Computed values

We ran DD-PBE0 on HSE06 geometries on a tungsten substitutional on titanium (WTi) in rutile titania [P4$_2$/mnm] (net charge 0, S = 1 spin state, roughly Cs-symmetric) and found that its integrated spin density summed over all O sites is 0.20 electrons, its integrated spin density summed over all Ti sites is 1.21 electrons and its integrated spin density summed over all W sites is 0.59 electrons.
When the reaction CuI* → Cu* + I* on Al-terminated θ-CuAl2(001) precovered with 6.8 I per nm² (1.46 nm² cell) is calculated with harmonic transition-state theory on rev-vdW-DF2 (remark: this method missed its lab check on clean surfaces' barriers; the surface itself rearranges; an adsorbed atom has sunk below the surface; an adsorbed state may be short-lived; the saddle has no imaginary mode on a rigid slab; the saddle is mainly another motion than the bond's breaking; may be too fast, as any rise to the separated fragments isn't counted; a reactant or product has no intact minimum), the log10 of the reverse reaction rate per site in s⁻¹ at unit coverages and 300 °C is 10.6.
When the aqueous conversion of [Cr(C6H5O2)(H2O)4]²⁺ (octahedral, quartet, ligand bound by 1 phenolic O and 1 phenolic OH, protonated at coordinated phenolic O) to [Cr(C6H5O2)(H2O)5]²⁺ (octahedral, quartet, ligand bound by 1 phenolic O, protonated at phenolic O) (balanced by liquid water; ligand, in any protonation state: catecholate) is calculated with PBE0-D3(BJ)/SMD//B3LYP-D4 with no outer waters (remark: not checked against measurements), the standard free energy change ΔG° at 25 °C is -3.6 kJ/mol.
We ran CCSD(T)//ωB97X-D3(BJ) on gaseous BCl2(OPh) (name: dichloro(phenoxy)borane) (remark: not checked against measurements) and found that its vertical ionization potential is 9.39 eV, its adiabatic ionisation potential (AIP) is 8.93 eV, its EA_ad is 0.11 eV and its vertical detachment energy of the anion is 1.63 eV.
When In_4 on hydroxylated monoclinic HfO$_2$(-111), terminal OH density 2.3 nm⁻², bridging OH density 2.3 nm⁻² (no chemical reaction with the support) is calculated with rev-vdW-DF2 (remark: the same calculation in r2SCAN+rVV10 missed its lab check), the energy difference between heaped or upright and flat-lying structures (former minus latter) is 0.02 eV.
We ran r²SCAN+rVV10 on hydroxylated monoclinic ZrO$_2$(001) with a bridging OH coverage of 7.5 per nm², in which 5.6 OH per nm² have been replaced by F (lateral cell area of 1.07 nm²) and found that its valence band edge of the top half of the slab, referenced to the vacuum level is -7.96 eV and its conduction band minimum of the slab's upper half relative to vacuum is -3.53 eV.
When the homogeneous gas-phase protolytic reaction between Ga(C$_2$H$_5$)$_2$(NH$_2$) and NH$_3$ producing Ga(C$_2$H$_5$)(NH$_2$)$_2$ and C$_2$H$_6$ is calculated with transition-state theory with Eckart tunneling on r²SCAN-D4//ωB97X-D3(BJ) (remark: the same calculation in ωB97M-V missed its lab check on rates), the log10 rate constant (cm3 molecule-1 s-1, 100 °C, high-P limit) is -23.1, the log10 rate constant (cm3 molecule-1 s-1, 200 °C, high-P limit) is -21.1, the log10 rate constant (cm3 molecule-1 s-1, 300 °C, high-P limit) is -19.7 and the log10 rate constant (cm3 molecule-1 s-1, 400 °C, high-P limit) is -18.7.
We ran LAK on r²SCAN geometries on a Ga atom (neighbours O at 1.90, 1.92, 1.97 and 2.07 Å; nearest metal In at 3.11 Å; 1.79 Å from the defect) with the most spin in its sphere at an O vacancy (charge +1; the missing O was bonded to 3 Ga; nearest metals Ga at 1.8 Å, Ga at 2.1 Å, Ga at 3.0 Å, Zn at 3.1 Å and Ga at 3.5 Å) in amorphous multicomponent oxide with In, Ga and Zn cations in a mole ratio of 1:4:1 (remark: a learned potential made the glass; this form is never the stable one in HSE06) and found that its s-projected atomic spin population (PAW sphere) is 0.127 electrons, its α minus β p-electron population in the atom's PAW sphere is 0.103 electrons and its atomic d spin population ρ$_d$ within the PAW radius is 0.004 electrons.